r2SCAN+D3(BJ) predicts that a P atom occupying a N lattice site (next to 2 Sc and 3 Y) in YSc₂N₃ in #63 (1 in 18) has a substitution energy of 2.85 eV.

LDA predicts that a Si atom occupying a Sb lattice site (site 3 of 4) in GaAl₄AsSb₄ in #160 (1 in 28) (remark: doubtful: it includes the strain energy of another functional's geometry) has a substitution energy of 1.12 eV.

PBEsol predicts that a Zn atom occupying a Si lattice site in reidite (zirconium silicate) in #88 (1 in 8) has a substitution energy of 8.04 eV.

MS-PBEl gives a Mg atom occupying an In lattice site (site 2 of 5) in In₅GaP₄Sb₂ in #8 (1 in 15) (remark: doubtful: it includes the strain energy of another functional's geometry) a substitution energy of -0.17 eV.

r2SCAN+D3(BJ) gives a P atom occupying a Se lattice site in Zn₄SeTe₃ in #215 (1 in 4) (remark: doubtful) a substitution energy of 1.64 eV.

SevenNet-l3i5 (machine-learned potential) gives Al substituting for Pb in PbSnS2 in P21/c (1 in 8) (remark: doubtful: it includes the strain energy of another functional's geometry) a substitution energy of -0.48 eV.

PBEsol+SOC gives an Ag atom occupying a Mg lattice site in CaMgGa₂ in #123 (1 in 8) a substitution energy of 0.40 eV.

HSE06 gives a Ni atom occupying a vanadium lattice site in tetragonal scheelite bismuth vanadate in #88 (1 in 4) (remark: doubtful: the cells may differ in a second way, such as a distortion that only some of them made, so their differences needn't come from the stated change) a substitution energy of 9.93 eV.

PBEsol gives Co substituting for Nb in NbTe4 in C2/c (1 in 6) a substitution energy of 2.74 eV.

PET-OMAD-S (machine-learned potential) gives a Ga atom occupying an Al lattice site (next to 6 Ni) in ZrNiCuAl in #164 (1 in 8) a substitution energy of 0.10 eV.

PBEsol predicts that a Bi atom occupying a Se lattice site in CsGaSe₂ in #15 (1 in 16) has a substitution energy of 2.41 eV.

optB86b-vdW gives a P atom occupying a S lattice site (site 2 of 3) in MoVS₃Se in #25 (1 in 12) (remark: doubtful: it includes the strain energy of another functional's geometry) a substitution energy of 1.91 eV.

PET-OMAD-S (machine-learned potential) predicts that a Ta atom occupying a Nb lattice site in YNb₂Al₄ in #139 (1 in 8) has a substitution energy of 0.20 eV.

HSE06 predicts that a Ga atom occupying an Al lattice site in Pt₃Al in #221 (1 in 8) has a substitution energy of 0.99 eV.

SCAN predicts that Co substituting for Ir in IrSn2 in Fm-3m (1 in 8) (remark: doubtful: it includes the strain energy of another functional's geometry) has a substitution energy of 1.14 eV.

PBEsol gives a Zn atom occupying a Cu lattice site in Sr₂Cu₂SSeF₂ in #99 (1 in 8) a substitution energy of 1.20 eV.